Relaxed structures from a DFT study of NH2 adsorbed on amorphous Si3N4 with 4.3 F and 4.3 NH per nm²

They can include metastable forms and reference structures, such as a clean host or a free molecule. Learned potentials proposed many of the starting structures, and made any amorphous part.

A slab (F5H20N42Si31, net moment 1 μB), relaxed in r2SCAN+rVV10 with the first 39 atoms held:
98
Lattice="10.7284 0 0 0.5929 10.8538 0 0 0 26" pbc="T T F"
H 2.188 4.547 5
H 5.754 2.33 5.18
H 10.494 4.261 5.169
H 3.997 7.335 5.398
H 6.981 8.052 5.417
H 3.483 2.948 5.589
H 6.258 10.457 5.727
H 5.228 4.859 5.786
Si 1.007 4.577 5.898
H 1.956 8.568 6.009
H 10.335 1.802 6.179
N 3.734 6.919 6.282
Si 5.192 1.868 6.478
N 3.711 2.662 6.536
N 8.811 6.255 6.483
H 2.967 10.382 6.474
N 5.474 0.144 6.553
H 8.732 0.884 6.606
H 11.187 8.916 6.608
N 0.959 6.191 6.706
Si 7.428 7.49 6.714
N 8.138 0.096 6.828
Si 4.791 5.75 6.882
Si 2.231 7.385 6.867
N 10.335 8.554 7.019
N 1.193 3.546 7.276
Si 10.277 6.88 7.401
N 3.258 10.443 7.433
Si 10.619 2.415 7.501
N 6.178 6.616 7.522
Si 6.697 0.455 7.707
N 6.376 2.136 7.84
Si 2.889 3.427 7.774
Si 9.291 9.658 7.783
Si 8.696 4.95 7.914
N 7.897 8.588 7.904
N 9.094 3.269 7.985
N 3.942 4.813 8.137
N 2.371 7.853 8.543
N 5.131 8.687 8.424
Si 2.291 0.759 8.62
N 0.558 1.141 8.572
Si 3.556 9.194 8.572
Si 7.481 3.046 8.817
N 9.801 5.951 8.786
N 7.243 4.76 8.866
N 3.09 2.253 9.007
Si 6.652 8.894 9.028
Si 6.377 6.231 9.242
N 9.618 10.551 9.305
N 7.071 10.519 9.367
Si 3.91 5.137 9.82
N 3.531 10.465 9.762
Si 10.504 0.282 9.882
Si 1.947 7.108 10.118
N 7.093 7.56 10.054
N 4.913 6.434 10.159
N 2.285 5.374 10.286
N 7.77 2.482 10.429
Si 10.021 5.763 10.452
Si 8.405 10.334 10.509
Si 3.661 2.469 10.635
N 0.95 9.701 10.585
N 4.63 3.846 10.664
N 11.077 7.083 10.732
N 10.5 4.127 10.839
N 4.738 1.253 11.211
Si 9.413 2.772 11.231
Si 4.387 10.647 11.237
N 10.46 1.38 11.253
Si 1.432 4.272 11.35
N 2.907 8.014 11.254
N 8.952 8.877 11.335
Si 10.618 8.6 11.409
Si 6.442 1.755 11.485
N 8.709 6.015 11.531
Si 7.955 7.513 11.474
Si 4.527 7.56 11.502
N 2.208 2.74 11.567
H 4.885 4.16 11.6
N 5.213 9.185 11.627
N 7.289 0.339 11.887
Si 2.064 9.42 11.875
Si 1.265 1.433 12.191
N 2.318 0.025 12.251
H 5.988 9.313 12.267
H 8.702 5.447 12.367
F 6.306 2.755 12.713
F 8.966 3.052 12.736
H 7.686 0.135 12.791
F 1.401 4.969 12.789
N 4.59 6.601 12.917
F 7.143 7.628 12.853
N 0.759 8.905 12.882
H 5.431 6.43 13.441
H 3.778 6.62 13.515
F 0.797 1.792 13.658
H 0.833 8.26 13.655

A slab (F5H20N42Si31, net moment 1 μB), relaxed in r2SCAN+rVV10 with the first 39 atoms held:
98
Lattice="10.7284 0 0 0.5929 10.8538 0 0 0 26" pbc="T T F"
H 2.188 4.547 5
H 5.754 2.33 5.18
H 10.494 4.261 5.169
H 3.997 7.335 5.398
H 6.981 8.052 5.417
H 3.483 2.948 5.589
H 6.258 10.457 5.727
H 5.228 4.859 5.786
Si 1.007 4.577 5.898
H 1.956 8.568 6.009
H 10.335 1.802 6.179
N 3.734 6.919 6.282
Si 5.192 1.868 6.478
N 3.711 2.662 6.536
N 8.811 6.255 6.483
H 2.967 10.382 6.474
N 5.474 0.144 6.553
H 8.732 0.884 6.606
H 11.187 8.916 6.608
N 0.959 6.191 6.706
Si 7.428 7.49 6.714
N 8.138 0.096 6.828
Si 4.791 5.75 6.882
Si 2.231 7.385 6.867
N 10.335 8.554 7.019
N 1.193 3.546 7.276
Si 10.277 6.88 7.401
N 3.258 10.443 7.433
Si 10.619 2.415 7.501
N 6.178 6.616 7.522
Si 6.697 0.455 7.707
N 6.376 2.136 7.84
Si 2.889 3.427 7.774
Si 9.291 9.658 7.783
Si 8.696 4.95 7.914
N 7.897 8.588 7.904
N 9.094 3.269 7.985
N 3.942 4.813 8.137
N 2.371 7.853 8.543
Si 2.281 0.8 8.608
N 0.558 1.143 8.561
Si 3.469 9.234 8.643
Si 7.487 3.043 8.813
N 9.777 5.978 8.799
N 7.255 4.747 8.861
N 3.086 2.276 9.008
N 5.007 8.672 9.069
Si 6.699 8.885 9.087
Si 6.425 6.221 9.218
N 9.628 10.557 9.299
N 7.09 10.529 9.353
Si 3.888 5.139 9.797
N 3.478 10.546 9.788
Si 10.513 0.275 9.885
N 4.927 6.386 10.056
N 7.079 7.565 10.113
Si 1.972 7.115 10.165
N 2.28 5.382 10.29
N 7.764 2.49 10.426
Si 9.961 5.813 10.482
Si 8.421 10.323 10.519
Si 3.636 2.517 10.637
N 0.965 9.688 10.588
N 4.62 3.873 10.652
N 11.091 7.082 10.771
N 10.462 4.162 10.851
Si 4.817 7.835 11.054
N 4.727 1.336 11.219
N 10.451 1.392 11.237
Si 9.4 2.787 11.23
N 3.058 8.026 11.238
Si 1.396 4.299 11.349
N 8.912 8.847 11.277
Si 4.356 10.773 11.269
Si 10.587 8.605 11.421
Si 6.451 1.777 11.484
N 2.179 2.764 11.558
H 4.923 4.129 11.585
N 8.63 6.01 11.563
Si 7.799 7.503 11.732
N 5.268 9.414 11.665
N 7.297 0.362 11.882
Si 2.101 9.398 11.875
Si 1.234 1.454 12.192
N 2.291 0.055 12.268
H 6.005 9.559 12.342
H 8.776 5.471 12.41
H 5.803 6.043 12.415
N 5.867 7.055 12.37
F 6.31 2.797 12.701
F 8.956 3.03 12.74
H 7.642 0.114 12.797
F 1.39 4.985 12.79
N 0.792 8.881 12.871
H 5.755 7.399 13.319
F 7.957 7.85 13.338
F 0.764 1.834 13.652
H 0.845 8.244 13.652

A slab (F5H20N42Si31, net moment 1 μB), relaxed in r2SCAN+rVV10 with the first 39 atoms held:
98
Lattice="10.7284 0 0 0.5929 10.8538 0 0 0 26" pbc="T T F"
H 2.188 4.547 5
H 5.754 2.33 5.18
H 10.494 4.261 5.169
H 3.997 7.335 5.398
H 6.981 8.052 5.417
H 3.483 2.948 5.589
H 6.258 10.457 5.727
H 5.228 4.859 5.786
Si 1.007 4.577 5.898
H 1.956 8.568 6.009
H 10.335 1.802 6.179
N 3.734 6.919 6.282
Si 5.192 1.868 6.478
N 3.711 2.662 6.536
N 8.811 6.255 6.483
H 2.967 10.382 6.474
N 5.474 0.144 6.553
H 8.732 0.884 6.606
H 11.187 8.916 6.608
N 0.959 6.191 6.706
Si 7.428 7.49 6.714
N 8.138 0.096 6.828
Si 4.791 5.75 6.882
Si 2.231 7.385 6.867
N 10.335 8.554 7.019
N 1.193 3.546 7.276
Si 10.277 6.88 7.401
N 3.258 10.443 7.433
Si 10.619 2.415 7.501
N 6.178 6.616 7.522
Si 6.697 0.455 7.707
N 6.376 2.136 7.84
Si 2.889 3.427 7.774
Si 9.291 9.658 7.783
Si 8.696 4.95 7.914
N 7.897 8.588 7.904
N 9.094 3.269 7.985
N 3.942 4.813 8.137
N 2.371 7.853 8.543
Si 2.227 0.788 8.641
N 0.512 1.116 8.582
Si 3.471 9.253 8.618
N 9.798 5.979 8.808
Si 7.507 3.016 8.875
N 7.266 4.736 8.885
N 3.043 2.26 9.028
N 4.973 8.667 8.998
Si 6.631 8.924 9.003
Si 6.409 6.175 9.199
N 7.075 10.532 9.313
N 9.643 10.49 9.342
Si 3.901 5.107 9.82
N 3.304 10.491 9.872
Si 10.488 0.293 9.958
Si 1.947 7.085 10.09
N 6.977 7.591 10.069
N 4.998 6.288 10.213
N 2.28 5.382 10.261
N 8.088 2.517 10.404
Si 10.032 5.779 10.48
Si 8.36 10.387 10.501
Si 4.746 7.942 10.592
Si 3.629 2.464 10.674
N 4.564 3.838 10.669
N 11.1 7.113 10.782
N 0.854 9.699 10.814
N 10.58 4.197 10.916
N 3.055 7.99 11.087
N 4.672 1.292 11.289
N 10.571 1.391 11.307
Si 6.509 1.925 11.252
Si 9.552 2.806 11.272
Si 4.395 10.749 11.292
Si 1.49 4.324 11.41
Si 10.468 8.563 11.443
N 8.816 8.896 11.354
H 4.99 4.096 11.55
N 8.699 6.062 11.529
Si 7.845 7.511 11.499
N 5.248 9.28 11.613
N 2.217 2.778 11.653
Si 2.287 9.441 11.654
N 7.35 0.513 11.812
Si 1.319 1.44 12.266
H 8.619 5.439 12.324
N 2.353 0.016 12.354
F 6.377 2.921 12.522
H 5.548 9.129 12.567
H 7.118 0.026 12.666
F 9.119 3.076 12.787
F 1.559 5.096 12.817
F 6.952 7.517 12.827
N 10.818 8.519 13.177
N 1.551 8.6 13.257
H 1.891 7.641 13.354
H 10.441 9.323 13.67
F 0.854 1.738 13.755
H 1.826 9.114 14.09
